At the r2SCAN+rVV10 level, ZrIBr (space group C2/m, no. 12) (remark: or more) shows an electron mass in the heaviest direction of 50 mₑ.
At the r2SCAN+rVV10 level, Tl₂HgSnS₄ (space group I4̄2m, no. 121) shows a density of 6.98 g/cm³, an energy above competing phases of 15 meV/atom and a cohesive energy of 3.09 eV/atom. When it is measured, the density is 6.876 g/cm³ (tetragonal, calculated from X-ray cell).